First-principles data

| formula | space group | system | method | theoretical band gap [eV] |
|---|---|---|---|---|
| HfYGe2N5 | Cmme, #67 | - | DFT-r2SCAN | 0.72 |
| CuPt2ScO6 | P-1 | - | DFT-r2SCAN | 0.48 |
| VBaSe4 | P31c, #159 | no spin | DFT-r2SCAN | 0.00 |
| MoGa2Si | P21/c | - | DFT-r2SCAN | 0.00 |